[DFT (r2SCAN)] TaMo2 [Fd-3m]: average volume per atom = 16.9 Å³ per atom
[DFT (PBEsol)] monoclinic HfTi2Sb [P2_1/m, #11]: average volume per atom = 19.0 Å³ per atom